Calculated properties

Calculations on MoPt2-type VPt₂ (Immm) with DFT (r2SCAN) yield an ε″ (interband, 0.5 eV) of 61, an ε″ (interband, 0.75 eV) of 37, an ε″ (interband, 1 eV) of 35, an ε″ (interband, 1.25 eV) of 38, an ε″ (interband, 1.5 eV) of 43 and an ε″ (interband, 2 eV) of 40.

With DFT (r2SCAN), we obtain for Ti2RhSn (P4/mmm) an ε″ (interband, 0.5 eV) of 77, an ε″ (interband, 0.75 eV) of 56, an ε″ (interband, 1 eV) of 39, an ε″ (interband, 1.25 eV) of 28, an ε″ (interband, 1.5 eV) of 25 and an ε″ (interband, 2 eV) of 19.

With DFT (r2SCAN), we obtain for Ir₃InB₂ (Pmma) an ε″ (interband, 0.5 eV) of 43, an ε″ (interband, 0.75 eV) of 36, an ε″ (interband, 1 eV) of 27, an ε″ (interband, 1.25 eV) of 18, an ε″ (interband, 1.5 eV) of 16 and an ε″ (interband, 2 eV) of 12.

Calculations on Co₂CuGe (I4/mmm) with DFT (r2SCAN) yield an ε″ (interband, 3 eV) of 11 and an ε″ (interband, 5 eV) of 8.5.